Task: estimate the PBEsol result for MnRuP4 (P2/m, no. 10).
Answer: magnetic moment per atom 0.16 μ_B/atom

Q: What does HISS give for InScTi2Ag2 (I4mm)?
A: The magnetic moment per atom is 0.66 μ_B/atom.

Task: estimate the HSE06 result for RuNi4 (R-3m) (remark: doubtful: the cell isn't fully relaxed).
Answer: magnetic moment per atom 0.97 μ_B/atom

Task: estimate the LAK result for BaCrNiAs2 (I-4m2) (remark: doubtful).
Answer: magnetic moment per atom 0.40 μ_B/atom

Q: What does LDA give for VCrIr3Ni3 (P-6m2, no. 187)?
A: The magnetic moment per atom is 0.09 μ_B/atom.

Task: estimate the AM05 result for L12 CrNi3 (Pm-3m, no. 221) ([001] axis strained uniaxially by -2%).
Answer: magnetic moment per atom 0.53 μ_B/atom

Q: What does HSEsol give for MnCo2Sn (P4/mmm)?
A: The magnetic moment per atom is 1.64 μ_B/atom.
Experimentally, MnCo2Sn (L21) has a saturation moment per atom of 1.27 μB (spontaneous magnetisation at 4.2 or 5 K).

Q: What does HSE06 give for FrOsF6 (R-3m) (+2% biaxial strain in the (10-10) plane, other dimensions held)?
A: The magnetic moment per atom is 0.38 μ_B/atom.